arsenic triselenide (As<sub>2</sub>Se<sub>3</sub>) in C2/m, No. 12, Si dopant on an As site (Si<sub>As</sub>), 4i lattice site, nearest-neighbour shell of 6 Se atoms, mean separation 2.68 Å
functional: DD-RSH-CAM
Si–Se nearest-neighbour bond length for charge +1: 2.40 Å
distance of the Si atom from the lattice site, charge +1: 0.08 Å
Si–Se nearest-neighbour bond length for charge 0: 2.44 Å
distance of the Si atom from the lattice site, charge 0: 0.08 Å